Simulation summary

According to AM05, strontium calcium palladium silicide (Sr2CaPd3Si6) (C2/m, No. 12) has a N(E) within ~0.4 eV of EF of 0.309 states/eV per atom. At the BEEF-vdW level, Ag3SbO4 (P-43n, No. 218) (+2% axial strain along [110] at fixed cross-section) shows a N(E) within ~0.4 eV of EF of 0.402 states/eV per atom, a ΔE vs. the undeformed cell of 1.094 meV per atom and a tension-positive uniaxial stress of 1.189 GPa. According to MS1, ordered Mg0.5Zn0.5Hf0.25Zr1.75 (I4mm, No. 107) (+3% strain applied along the [001] axis) has a N(E) within ~0.4 eV of EF of 0.871 states/eV per atom, a ΔE vs. the undeformed cell of 1.873 meV per atom and a tension-positive uniaxial stress of 1.148 GPa. At the rVV10 level, PtPdS4 (P21/c) (on the lattice of PtPdSe4) shows a N(E) within ~0.4 eV of EF of 0.229 states/eV per atom. According to PBEsol, intermetallic Mg2AgZn2Hg (C2/m, No. 12) has a N(E) within ~0.4 eV of EF of 0.271 states/eV per atom, a G_VRH of 35.60 GPa, an E_VRH of 92.34 GPa, a highest Gamma-point phonon wavenumber of the calculated cell of 257.8 1/cm, a VRH Poisson's ratio of 0.297 and a vL (polycrystal) of 4.044 km/s. According to LDA, Ti3CuN2 (P63/mmc) (on the lattice of Ti3ZnN2) has a N(E) within ~0.4 eV of EF of 0.651 states/eV per atom. According to HSE12s, Ta3ZrSiGe3Te4 (Cm, No. 8) has a N(E) within ~0.4 eV of EF of 0.331 states/eV per atom. According to PBEsol, tantalum niobium tungsten carbide (Ta2NbW3C4) (Pm, No. 6) has a N(E) within ~0.4 eV of EF of 0.436 states/eV per atom, a G_VRH of 151.0 GPa, an E_VRH of 391.6 GPa, a highest Gamma-point phonon wavenumber of the calculated cell of 684.7 1/cm, a mixing enthalpy with respect to R-3m TaNb2C2 and R-3m TaW2C2 of -1.839 meV per atom and a VRH Poisson's ratio of 0.297. At the GAM level, BaRaPdO3 (C2/c) shows a N(E) within ~0.4 eV of EF of 0.343 states/eV per atom. According to WC, zirconium nickel silicide (ZrNi6Si4) (P-6m2, No. 187) (remark: doubtful: the average over energy may be far from the value at the Fermi level itself, and can even change the other way) has a N(E) within ~0.4 eV of EF of 0.504 states/eV per atom. At the HSE06 level, Ti3WZn2 (P4/mmm) shows a N(E) within ~0.4 eV of EF of 0.611 states/eV per atom. At the TM level, intermetallic TiCo4Au (F-43m, No. 216) (remark: doubtful) shows a N(E) within ~0.4 eV of EF of 1.133 states/eV per atom, a spin polarization near the Fermi level of -59.09 % and a maximum site-projected spin moment of 1.542 Bohr magnetons. At the WC level, magnesium cadmium rhodium germanide (MgCdRh2Ge) (Cm, No. 8) shows a N(E) within ~0.4 eV of EF of 0.428 states/eV per atom. At the HSE06 level, Sc2AgF8 (C2/m) shows a N(E) within ~0.4 eV of EF of 0.192 states/eV per atom. According to HISS, L12 InPt3 (Pm-3m, No. 221) has a N(E) within ~0.4 eV of EF of 0.516 states/eV per atom and a highest Gamma-point phonon wavenumber of the calculated cell of 192.7 1/cm. According to PBEsol, Al3Ga3P2Sb4 (P3m1, No. 156) (keeping the Ga3Al3P2As4 lattice) has a N(E) within ~0.4 eV of EF of 0.086 states/eV per atom. At the PBEsol level, intermetallic Zr4Ta (P-1, No. 2) shows a N(E) within ~0.4 eV of EF of 1.567 states/eV per atom and a highest Gamma-point phonon wavenumber of the calculated cell of 168.1 1/cm. At the rMS-RPBEl level, strontium silver zinc phosphide (Sr3Ag2Zn2P4) (P-3m1, No. 164) shows a N(E) within ~0.4 eV of EF of 0.095 states/eV per atom. According to PBEsol, tin lead sulfide (SnPbS2) (P-3m1, No. 164) has a N(E) within ~0.4 eV of EF of 0.143 states/eV per atom and a highest Gamma-point phonon wavenumber of the calculated cell of 226.0 1/cm. According to HSE06, NiAs-type AlAs (P63/mmc, No. 194) (remark: doubtful) has a N(E) within ~0.4 eV of EF of 0.184 states/eV per atom. At the GFN1-xTB (tight binding) level, SnZrTiWS8 (P-1, No. 2) shows a N(E) within ~0.4 eV of EF of 0.607 states/eV per atom. At the PBEsol+SOC level, barium iridium oxide (BaIr2O6) (P-31m, No. 162) shows a N(E) within ~0.4 eV of EF of 0.450 states/eV per atom. At the BEEF-vdW level, intermetallic Pt5Au4 (I4/mmm, No. 139) shows a N(E) within ~0.4 eV of EF of 0.942 states/eV per atom. According to PBEsol+SOC, Li3CrMo2O6 (C2/m) (remark: not the ground state) has a N(E) within ~0.4 eV of EF of 0.223 states/eV per atom, a maximum site-projected spin moment of 2.123 Bohr magnetons and a largest absolute orbital contribution to an atom's magnetic moment of 0.026 Bohr magnetons. At the r2SCAN level, Ti3Zr3Ge2Si (P-62m, No. 189) shows a N(E) within ~0.4 eV of EF of 0.646 states/eV per atom. According to HSE06, Ca2MgAg (Cmmm) has a N(E) within ~0.4 eV of EF of 0.649 states/eV per atom. At the PBEsol+SOC level, intermetallic Zn3Pt6CoNi2 (C2/m, No. 12) (keeping the Mg3Pt6CoNi2 lattice) shows a N(E) within ~0.4 eV of EF of 0.897 states/eV per atom, a maximum site-projected spin moment of 1.888 Bohr magnetons and a largest absolute orbital contribution to an atom's magnetic moment of 0.127 Bohr magnetons. At the PBEsol level, zirconium indium carbide (Zr2InC) (Cm, No. 8) shows a N(E) within ~0.4 eV of EF of 0.418 states/eV per atom and a highest Gamma-point phonon wavenumber of the calculated cell of 595.3 1/cm. According to optB86b-vdW, ordered ZrTe0.5S0.5 (Pmc21, No. 26) has a N(E) within ~0.4 eV of EF of 0.493 states/eV per atom. At the HSE06 level, gold boride (Au2B) (Pnnm, No. 58) shows a N(E) within ~0.4 eV of EF of 0.243 states/eV per atom and a highest Gamma-point phonon wavenumber of the calculated cell of 532.8 1/cm. According to optB88-vdW, intermetallic Pt4AgTi5 (Pmmm, No. 47) has a N(E) within ~0.4 eV of EF of 1.048 states/eV per atom. At the PBEsol level, Cu2GaBO4 (I-4) shows a N(E) within ~0.4 eV of EF of 0.632 states/eV per atom and a highest Gamma-point phonon wavenumber of the calculated cell of 866.3 1/cm.